Calculated properties

Calculations on an O atom (bonded to 4 In; 2.96 Å from the defect) at interstitial H (charge -1; as H on metal; nearest metals In at 1.8 Å, Ga at 2.3 Å, Ga at 2.9 Å, In at 3.0 Å and Ga at 3.2 Å) in amorphous In-Ga-O with In:Ga = 1:1 with HSE06 on r2SCAN geometries (remark: such values missed their lab check; a learned potential made the glass; usually not the lowest form at this charge) yield an electric quadrupole coupling constant C_Q of the O-17 nucleus of -3.75 MHz. With detailed balance with unit sticking on rev-vdW-DF2, we obtain for AlH3 adsorbed on Al/Rh-terminated RhAl(110) (remark: this method missed its lab check on binding energies) a log10 of the desorption rate constant in s⁻¹ at 200 °C of -18.2, a log10 of the desorption rate constant in s⁻¹ at 300 °C of -12.4 and a log10 of the desorption rate constant in s⁻¹ at 400 °C of -8.3. With r2SCAN on r2SCAN+rVV10 geometries, we obtain for a surface Hf atom (bonded to 6 O, and to N of the adsorbate; 1.5 Å below the adsorbate-free surface's top heavy atom) beside intact adsorbed HfCp(NMe2)3 on surface-hydroxylated m-HfO2(-111) (2.3 OH_t and 2.3 OH_br per nm²) (adsorbed at an areal density of 0.76/nm²) a ground-state Bader charge of Hf of 2.67 e and a Bader charge on core-ionised Hf, counting the hole's positive charge of 2.79 e. Calculations on the reaction Mo(HN(CH3)2)(N(CH3)2)(NH)* → Mo(N(CH3)2)(NH)* + HN(CH3)2* on Mo/N-terminated β-Mo2N(001) with rev-vdW-DF2 (remark: this method missed its lab check; the barrier may be too low, as DFT didn't follow the whole path) yield a forward activation barrier from the adsorbed reactant of 0.95 eV. Calculations on a surface Rh atom (bonded to H and 9 Rh, and to C of the adsorbate; level with the adsorbate-free surface's top heavy atom) beside intact adsorbed MgCp2 on clean (111) surface of rhodium (adsorbed at an areal density of 1.01/nm²) with r2SCAN ΔSCF on r2SCAN+rVV10 geometries (remark: its lab check passed, but had no case like this; partly dissociated, with a bond stretched by over 18%; at best metastable, as a reacted form is lower) yield a Rh 3d5/2 binding energy (referenced to the Fermi level, calibrated to one measured line) of 306.94 eV, a Rh 3d5/2 CLS relative to the substrate component of -0.28 eV, an initial-state contribution to the Rh 3d5/2 core-level shift relative to the substrate peak of -0.37 eV and a final-state component of the Rh 3d5/2 CLS (referenced to the substrate line) of 0.09 eV. Calculations on the asymmetric (-5 -3 4)/(-3 2 1) boundary between θ-CuAl2 grains misoriented by 31° with carbon in interstitial boundary sites (MLFF-screened site, rank 3 out of 95 counting from the most stable, areal solute concentration 0.91 atoms/nm²) with DFT-r2SCAN (remark: not checked against measurements) yield a solute segregation energy with respect to its preferred site in bulk CuAl2 (negative = favourable) of -0.39 eV. Calculations on an O atom (bonded to 5 Zn; to 4 Zn without the defect; 2.61 Å from the defect) at interstitial H (charge -1; as H on metal; nearest metals Zn at 1.7 Å, Zn at 1.8 Å, Zn at 2.5 Å, Zn at 2.6 Å and Zn at 3.0 Å) in amorphous In-Zn-O with In:Zn = 1:3 with HSE06 on r2SCAN geometries (remark: such values missed their lab check; a learned potential made the glass; usually not the lowest form at this charge; includes a lasting rearrangement of the glass) yield an electric quadrupole coupling constant C_Q of the O-17 nucleus of 0.69 MHz. With r2SCAN-D4//PBE0-D3(BJ), we obtain for the gas-phase reaction BH2(CF3) → BH(CF3) + H (remark: not checked against measurements) a DH_298 (bond dissociation enthalpy) of 427.3 kJ/mol. With PBE0-D3(BJ)//ωB97X-D3(BJ), we obtain for the gas-phase dissociative ionization e⁻ + Ru(CO)3(NMe3) → Ru(CO)2(NMe3) + CO⁺ + 2 e⁻ (remark: not checked against measurements) a thermochemical threshold at 0 K of 15.78 eV. With DFT-PBEsol, we obtain for rocksalt-structured Ga0.75Sc0.25N with substitutional Lu at a cation fraction of 16.7% (fully relaxed, single Ga28Sc12Lu8N48 SQS) (remark: not checked against measurements) a lattice constant a of 4.391 Å. Calculations on one N atom replacing one O atom in amorphous In-Zn oxide (In:Zn atomic ratio 1:5) (O site with original O–Zn bond lengths of 1.94, 1.94, 2.03 and 2.14 Å, EF at the CBM, referenced to ½N2 and ½O2) with DFT-r2SCAN (remark: a learned potential made the glass; not checked against measurements, and a related check on crystals missed; one site in one model; in a larger cell the conduction band may take its electrons) yield a defect formation energy, q = -1 of 4.59 eV. Calculations on the reaction WCl5 → WCl4* + Cl* (dissociative adsorption) on bare Cu(111) (0.88 nm² cell) with r2SCAN+rVV10 (remark: not checked against measurements) yield a reactant adsorption energy (negative if bound) of -2.81 eV, a reaction energy ΔE, separated reactants → product of -2.85 eV and an energy of the product at the best site found, relative to the separated reactants of -3.12 eV. With DFT-PBEsol, we obtain for randomly distributed substitutional B on Si sites in NiSi [No. 62] (concentration 24% on the silicon sublattice, 12.0 per 100 sites overall) (remark: a cell changed shape, which a film might not allow) a closest B···B contact of 2.19 Å, a smallest separation between any boron atom and its nearest silicon neighbour of 2.26 Å, a smallest separation between any boron atom and its nearest nickel neighbour of 2.00 Å, a closest Si···Si contact of 2.45 Å, a smallest separation between any silicon atom and its nearest nickel neighbour of 2.19 Å and a closest Ni···Ni contact of 2.40 Å. Calculations on gaseous Ru(CO)3 (name: tricarbonylruthenium) with ωB97M-V//ωB97X-D3(BJ) yield a Ru 4d character of the excess-electron orbital in the relaxed anion of 35 %, a C 2p character of the excess-electron orbital in the relaxed anion of 29 %, an O 2p character of the excess-electron orbital in the relaxed anion of 12 %, a C 2s character of the excess-electron orbital in the relaxed anion of 11 %, a fraction of the relaxed anion's excess-electron orbital outside the occupied free-atom shells of 10 % and a r.m.s. radius of the attached electron's orbital in the geometry-optimised anion of 1.9 Å. With HSE06 ΔSCF, we obtain for a Hf atom (bonded to 5 O at 1.91 to 2.16 Å; 1.8 Å into the amorphous HfO2 from the SiO2/HfO2 interface nearest the channel's lower face) in a stack of HfO2/SiO2 on Si(110) (remark: atoms' shifts narrowly missed their lab check; one small model of the interface; a final state kept from drawing electrons into an empty level; the frozen core made Hf's shifts 21% too large in test molecules) a hafnium 4f binding energy minus its average over the interior of the amorphous HfO2 layer of 0.81 eV. With B2GP-PLYP-D3(BJ)//ωB97X-D3(BJ), we obtain for the gas-phase dissociative ionization e⁻ + NMe3 → NMe2⁺ + CH3 + 2 e⁻ (parent molecule: trimethylamine) (remark: this method's mean absolute error is over its lab check's limit; a ground state's spin is unsure; the ion is taken intact, though it has a lower isomer) a thermochemical threshold at 0 K of 12.01 eV.